Computed values

TASK run on O interstitial at the a-SiO2/a-InGaZnO4 interface, structural model 2, amorphous InGaZnO4 layer, 5.2 Å away from interface 2, bonded to 1 oxygen when the charge is +2, and to 1 silicon and 2 zinc when it is -2 (remark: one site in one model; a metastable level in HSE06; the glass itself may hold the carrier; the defect moves or rebonds away from this site; its depth differs with its charge; the same calculation in HSE06 missed its lab check) finished: E(0/-1) − E_V, with E_V of amorphous InGaZnO4 = 0.30 eV
r2SCAN meta-GGA run on near-interface Ga vacancy with added H in an amorphous HfO2/amorphous InGaZnO4 stack, z = 1.0 Å into amorphous InGaZnO4, with z = 0 at interface 1 (remark: one site in one model; a metastable level in HSE06; the glass itself may hold the carrier; the defect moves or rebonds away from this site; includes a wider rearrangement of the stack; the same calculation in HSE06 missed its lab check) finished: E(-1/-2) − E_V, with E_V of amorphous InGaZnO4 = 0.68 eV
HISS run on Ga vacancy with added 2 H near the interface of amorphous Al2O3 on amorphous InGaZnO4, z = 2.2 Å into amorphous InGaZnO4, with z = 0 at interface 1 (remark: one site in one model; a metastable level in HSE06; the glass itself may hold the carrier; includes a wider rearrangement of the stack; a broken-symmetry spin state; the same calculation in HSE06 missed its lab check) finished: E(+4/+3) − E_V, with E_V of amorphous InGaZnO4 = 0.76 eV